DFT results

## Hg5Zn7S12 in C2
r2SCANh results
magnetic moment per atom: 0.00 μB per atom

## Cs4Te3SeS2 in P-1
r2SCAN+rVV10 results
E_f: -0.99 eV/atom

## BaAl4SnTe8 in C2
PBE0 results
atomic volume: 34.0 A^3/atom

## K2NaTlZn6O8 in P21, temperature: 400
Boltzmann equation in r2SCAN results
mean κ_lat at T = 400 K obtained by solving the phonon Boltzmann equation with r2SCAN force constants: 0.98 W/m-K
lowest directional κ_L at 400 K (r2SCAN, phonon BTE): 0.77 W/m-K
lattice thermal conductivity anisotropy ratio κ_max/κ_min at 400 K (BTE, r2SCAN): 1.56
average phonon linewidth-to-frequency ratio at 400 K from the Boltzmann transport equation with r2SCAN: 5.84 %
wave-like tunneling fraction of the lattice thermal conductivity at 400 K from the Boltzmann transport equation with r2SCAN: 52.04 %

## ZnMo2O4 in Fd-3m, (111) surface
r2SCAN+U results
remark: may be polar
surface energy per unit area: 1.68 J m-2

## NiRh2ZrO6 in R3
r2SCAN results
site magnetic moment (max.): 1.57 μB
spontaneous magnetization: 0.21 T
FM stabilisation energy against the most favourable competing order: 3 meV per magnetic atom

## LiCu2VSe4 in P-42m
r2SCAN results
shear elastic modulus: 10.9 GPa
Young modulus: 29.2 GPa

## orthorhombic FeB4, (101) slab
r2SCAN results
vacuum work function: 4.82 eV

## InGa3S4 in P63/mmc
r2SCAN+rVV10 results
E_f: -0.73 eV/atom

## hP6-WB2
r2SCAN results
magnetic moment per atom: 0.00 μB per atom

## PtAg4H in R-3m
r2SCAN+D4 results
E_f: 0.07 eV/atom

## Y2Te3 in Immm, temperature: 300, bands: hse06, carriers: electrons, doping: 19
perturbation theory (r2SCAN) results
ε_inf specified in the AMSET settings: 8.4